DFT results

Task: estimate the r2SCAN meta-GGA result for Na₂PbP₄O₁₂ (#140).
Answer: cell volume per atom 13.3 Å^3/atom

Task: estimate the a learned potential, on a structure that the potential relaxed and DFT didn't result for Sm₃Lu₃MoTe₂ (#189).
Answer: MLIP-relaxed volume (no DFT relaxation) 27.17 Å^3/atom, ΔEf with both energy and relaxation from an ML potential instead of DFT -0.718 eV per atom and ΔE_MLIP vs. competing phases (MLIP-relaxed, not DFT-relaxed) 134 meV/atom

Task: estimate the r2SCAN meta-GGA result for WO₂Cl (#12).
Answer: calculated direct gap Eg^dir 0.65 eV

Q: What does r²SCAN+rVV10 give for SnAs₂Te₄ (#160)?
A: The cell volume per atom is 29.3 Å^3/atom.

Task: estimate the r2SCAN meta-GGA result for Cs₂TlInF₆ (#225).
Answer: net magnetic moment μ 0.00 Bohr magnetons per atom

Q: What does HSE06 hybrid DFT give for BiThO₂F₃ (#11)?
A: The calculated direct gap Eg^dir is 4.88 eV and the bandgap calculated with spin–orbit coupling (SOC) is 4.37 eV.

Task: estimate the r²SCAN+U result for Cs₂VO₃ (#63).
Answer: volumetric mass density 5.21 g/cm3 and formation energy ΔEcp relative to the most competing phases 50 meV/atom

Task: estimate the PBE+U result for spinel manganese dioxide.
Answer: volumetric mass density 4.14 g/cm3
In experiments on MnO2 (phase not stated), the density is 5.03 g/cm³ (synthetic).

Q: What does r²SCAN linear response, Monte Carlo give for BiRuTcO₆ (#163) (transition: Curie)?
A: The Curie point from linear-response theory is 299 K.

Q: What does DFT (PBE) give for WP2 (Cmc21)?
A: The volumetric mass density is 9.13 g/cm3, the formation energy ΔEcp relative to the most competing phases is -54 meV/atom, the energy of cohesion is 5.52 eV per atom and the electronic DOS g(EF) is 0.19 per eV per atom.
In experiments on WP2 (Cmc21), the density is 9.17 g/cm³ (MoP2 type).

Task: estimate the r²SCAN+U result for Sr2YFe3O8 (P4/mmm).
Answer: calculated direct gap Eg^dir 1.81 eV

Q: What does r²SCAN+U+rVV10 give for TiCl₂F (#109)?
A: The calculated direct gap Eg^dir is 1.82 eV.

Task: estimate the the learned potential PET-MAD, at its own relaxed structure and not DFT's result for Tl₂SeO₃ (thallium selenite) (#12).
Answer: MLIP-relaxed volume 21.81 Å^3/atom, MLFF-predicted E_form after MLFF relaxation -0.918 eV per atom and ML-potential decomposition energy (negative if stable, all structures relaxed with the same potential) -53 meV/atom

Q: What does r²SCAN+rVV10 give for AuBrF (#72)?
A: The cell volume per atom is 21.4 Å^3/atom.

Q: What does r2SCAN meta-GGA give for Bi₂MgTiO₆ (bismuth magnesium titanate) (#146)?
A: The ΔEf is -2.25 eV per atom.

Task: estimate the r2SCAN meta-GGA result for Cr2H5 (C2/c).
Answer: maximum local magnetic moment 2.23 μB, μ0M 0.00 T and min(E_non-FM) − EFM -58.3 meV per magnetic atom